DFT results

1. SnTa$_{4}$C$_{2}$As (P$\bar{6}$m2), (11$\bar{2}$0) surface, 6.5 Å thick: r2SCAN surface energy σ 2.2 J/m^2
2. A15 Cr$_{3}$Ge, Ni$_\text{Cr}$, 1/24 substitution: r2SCAN+rVV10 N(E) within ~0.4 eV of E$_{F}$ 0.784 states/eV per atom